Calculated properties

| formula | symmetry | case | theory | isotopically pure average lattice thermal conductivity at room temperature (r2SCAN, BTE) [W m-1 K-1] | 4-phonon to total scattering rate ratio for heat-carrying modes (phonon BTE, r2SCAN, 300 K) [%] | phonon mean free path at 50% cumulative lattice thermal conductivity at room temperature (BTE, r2SCAN) [nm] |
|---|---|---|---|---|---|---|
| Y4Mg3In14Sn3N24 | P3 | temperature: 300, grain: 50 | r2SCAN | 15.86 | 4.0 | 142.8 |